When the reaction SiN* → N* + Si* on Si-terminated MnP-type RhSi(011) (axes b < a < c) is calculated with harmonic transition-state theory on rev-vdW-DF2 (remark: this method missed its lab check on barriers), the base-10 logarithm of the forward reaction rate constant in s⁻¹ at 200 °C is -0.2, the base-10 logarithm of the forward reaction rate constant in s⁻¹ at 300 °C is 2.1, the base-10 logarithm of the forward reaction rate constant in s⁻¹ at 400 °C is 3.7 and the base-10 logarithm of the per-site reverse rate constant in s⁻¹ at 300 °C and unit coverages is 9.0.
We ran ωB97M-V//ωB97X-D3(BJ) on gaseous BF2I (name: difluoroiodoborane) and found that its I 5p contribution to the orbital from which the electron is removed in vertical ionisation is 95 % and its r_rms of the orbital vacated on vertical ionisation is 1.5 Å.
We ran transition-state theory with Eckart tunneling on CCSD(T)//ωB97X-D3(BJ) on the protonolysis reaction Si(CH3)4(g) + HCl(g) → SiCl(CH3)3(g) + CH4(g) (remark: the same calculation in ωB97M-V missed its lab check on rates) and found that its log10(k_∞/cm³ molecule⁻¹ s⁻¹) at 100 °C is -35.7, its log10(k_∞/cm³ molecule⁻¹ s⁻¹) at 200 °C is -30.8, its log10(k_∞/cm³ molecule⁻¹ s⁻¹) at 300 °C is -27.6 and its log10(k_∞/cm³ molecule⁻¹ s⁻¹) at 400 °C is -25.3.
When gaseous BClBr2 (name: dibromochloroborane) is calculated with PBE0-D3(BJ)//ωB97X-D3(BJ) (remark: not checked against measurements), the electron affinity at the fixed neutral geometry is 0.27 eV, the electron affinity E(optimized neutral) − E(optimized anion) is 0.85 eV and the anion VDE is 1.95 eV.
We ran transition-state theory on r²SCAN+rVV10 on the reaction Si(nBu)(OH)3 → C4H11O3Si* + H* (by O-H scission; Si(nBu)(OH)3 = butyltrihydroxysilane) on bare (0001) face of ruthenium (lateral cell area 1.01 nm², under 10 Pa of gas) (remark: this method missed its lab check on sticking probabilities; assumes that the H is carried off; with estimated vibrations) and found that its log10 of the net rate per site in s⁻¹ at 150 °C, for this reaction in the absence of competing ones is 4.3, its log10 of the net rate per site in s⁻¹ at 250 °C, for this reaction in the absence of competing ones is 4.3, its log10 of the net rate per site in s⁻¹ at 350 °C, for this reaction in the absence of competing ones is 4.3 and its log10 of the net rate per site in s⁻¹ at 450 °C, for this reaction in the absence of competing ones is 4.2.
We ran r²SCAN+rVV10 on a loss peak (mostly the Si-H stretch of SiH bonded to three Si) in the infrared difference spectrum (after less before, reacting groups only, field normal to the surface, 20 cm-1 line width) of the step SiH2Cl2(g) → SiHCl2* + H* (at two bonded surface atoms (bare Ge and bare Ge)) on otherwise H-covered Si(110) (1.3 nm² cell) (remark: not checked against measurements; this method's intensities are noisy on Si and Ge, and weak ones by twofold or more; the product may have lower forms) and found that its IR intensity loss per cell (equivalent single line of the same peak height) is 16 km/mol.
When Al at the Hf position in monoclinic hafnium dioxide (charge state -1, free-carrier scattering neglected, defect concentration 1 × 10²⁰ cm⁻³, directionally averaged) is calculated with HSE06 (partly with r²SCAN force constants) + T-matrix and Boltzmann transport (remark: the same calculation in r2SCAN missed its lab check on dopants that give free carriers; the defect's scattering is probably a little low; the host's anharmonic force constants fit less well than usual), the lattice thermal conductivity at 300 K with defect scattering from force-constant changes only is 10.3 W/(m·K).
When gaseous CuCp(N2) (name: (cyclopentadienyl)(dinitrogen)copper) is calculated with PBE0-D3(BJ)//ωB97X-D3(BJ) (remark: not checked against measurements; the ion is at best metastable), the electron affinity E(optimized neutral) − E(optimized anion) is -0.01 eV and the anion VDE is 0.88 eV.